Crystal; Case; Theory; Remark; Mean Cl-Ga ICOHP for added Cl bonded to 1 Ga [eV]; Mean ICOBI per Cl–Ga bond, added Cl with 1 Ga neighbors
surface formed by adsorbing HCl on bare GaAs(110) at an areal density of 0.7 nm⁻²; 1.35 nm² cell; r²SCAN+rVV10; from a provisional projection; -6.38; 0.86